First-principles data

fluorine substituting for oxygen in amorphous InGaZnO4 generated with a cooling rate of 3 K/ps, threefold O site in the pristine host, with Ga at 1.87 Å, Zn at 2.06 Å and In at 2.12 Å by DD-PBE0 (remark: a learned potential made the glass; not checked against measurements; one site in one model; includes a lasting rearrangement of the glass) -> O-vacancy filling reaction energy vs. ½F2 (q_empty = 0, q_filled = +1, EF at CBM, favorable below zero) -4.22 eV, O-vacancy filling reaction energy vs. ½F2 (q_empty = +2, q_filled = +1, EF at CBM, favorable below zero) -5.18 eV